Simulation summary

When the vanadium tungsten nitride VWN2 (P-6m2) is calculated with PET-MAD-S 1.6 (machine-learned potential), the elastic constant C44 is 158.7 GPa, the Poisson's ratio (Hill average) is 0.255, the longitudinal speed of sound in a polycrystal is 6.851 km/s, the transverse speed of sound in a polycrystal is 3.930 km/s and the elastic Debye temperature is 615.8 K. We ran PBE+D3(BJ) on a nanosheet of NbS5SeW2 (Cm) (1-layer slab) and found that its mean distance to the nearest neighbour is 2.428 Å, its height between the outermost atoms is 3.304 Å, its lattice constant a is 3.243 Å and its lattice constant b is 16.86 Å. When As incorporated on the Si sublattice (AsSi) (next to 3 Ge and 1 Si) in GeSi2 (P3m1) (1 out of 16) is calculated with DFT (PBEsol), the substitution energy is 0.43 eV. We ran DFT (PBEsol) on C incorporated on the N sublattice (CN) in Ga3NP2 (P3m1) (1 out of 4) and found that its lattice constant a is 3.605 Å, its lattice constant c is 9.081 Å, its mean distance from the doped site to its 4 nearest neighbours is 2.059 Å and its change in volume per atom is -0.327 %.